Calculated properties

Compound & Case & Functional & Result \\
\hline
monoclinic hafnia & vacancy–Sc defect pair (V_O–Sc_Hf), charge +2, spin 1/2, on the O site with 3 Hf at a mean 2.08 Å, about C1 symmetry, nucleus: Hf with 7 O at 2.04 to 2.26 Å, 4.61 Å from the atom with the most spin & DFT-HSE06 & net spin on the atom (in its Voronoi cell) 0.002 electrons; net p spin on the atom (in its PAW sphere) 0.001 electrons; net d spin on the atom (in its PAW sphere) 0.001 electrons \\
diamond cubic silicon & Co–Sn defect pair (Co_i–Sn_Si), charge +1, spin 1, about C2v symmetry, nucleus: Si with 4 Si at 2.36 to 2.39 Å and 1 Co at 2.70 Å, 2.7 Å from the atom with the most spin & PBEsol on HSE06 geometries & net spin on the atom (in its Voronoi cell) 0.003 electrons \\
4H-silicon carbide & Ti–Cl defect pair (Ti_Si–Cl_C), 4H polytype, charge -1, spin 1, on the quasi-cubic site of C and the quasi-cubic site of Si, about Cs symmetry, nucleus: Si with 4 C at 1.81 to 1.91 Å, 3.17 Å from the atom with the most spin, mean of 4 alike & PBEsol on HSE06 geometries & net spin on the atom (in its Voronoi cell) 0.016 electrons \\